| Compound | Symmetry | Functional | Result |
|---|---|---|---|
| SrPt5 | P6/mmm | r2SCAN | principal component of the electric field gradient at the strontium site 6.96 ×10²¹ V/m²; (Vxx − Vyy)/Vzz at the Sr site 0.00; modulus of the strontium nuclear quadrupole coupling e²Qq/h 51.3 MHz; highest nuclear quadrupole resonance frequency of strontium 8.56 MHz |
| AlPbCsTe3 | #63 | r2SCAN+rVV10 | principal component of the electric field gradient at the cesium site 3.21 ×10²¹ V/m²; (Vxx − Vyy)/Vzz at the Cs site 0.45; modulus of the cesium nuclear quadrupole coupling e²Qq/h 0.266 MHz; highest nuclear quadrupole resonance frequency of cesium 0.056 MHz; principal component of the electric field gradient at the lead site 9.15 ×10²¹ V/m²; (Vxx − Vyy)/Vzz at the Pb site 0.08 |